Calculated properties

| Crystal | Space group | System | Method | Remark | Result |
|---|---|---|---|---|---|
| Σ7 (321)[-111] symmetric tilt grain boundary in bcc Fe | - | - | RPBE | the same calculation in r2SCAN missed its lab check | grain-boundary energy, γGB 1.401 J/m² |
| gas-phase reaction SiMe3(NEt2) + H2O → SiMe2(NEt2)(OH) + CH4 | - | - | PBE0-D3(BJ) | - | imaginary frequency of the transition state (absolute value) 1215 cm⁻¹; O-H distance of the breaking bond at the TS 1.215 Å; Si-C distance of the breaking bond at the TS 2.259 Å; RTS(C-H) for bond formation 1.364 Å; RTS(Si-O) for bond formation 1.973 Å |
| LaMg3 | Fm-3m | r2SCAN structure | GGA-PBEsol | - | resistivity–mean free path product, constant-λ approximation 16.8 ×10⁻¹⁶ Ω m² |
| amorphous HfO2 with 6.7×10¹⁴ OH/cm² | - | reaction O-H* + Hf(MeCp)2Me2 → O-Hf(MeCp)Me2* + MeCpH (Hf(MeCp)2Me2 = dimethylbis(methylcyclopentadienyl)hafnium) at a full inhibitor layer of butanethiol (bound by BuSH + OH* → C4H9S* + H2O; 3.3 per nm²), 1.19 nm² cell, gas at 10 Pa | transition-state theory on r²SCAN+rVV10 | not checked against measurements; a higher saddle may lie on the way; a surface atom is drawn up, over an unknown barrier; an unconfirmed saddle; one patch of a glass that a learned potential made; the separated products may be too high; with estimated vibrations | log₁₀ of the net reaction rate per surface site (s⁻¹) at 150 °C, side reactions ignored -29.6; log₁₀ of the net reaction rate per surface site (s⁻¹) at 250 °C, side reactions ignored -24.4; log₁₀ of the net reaction rate per surface site (s⁻¹) at 350 °C, side reactions ignored -20.9 |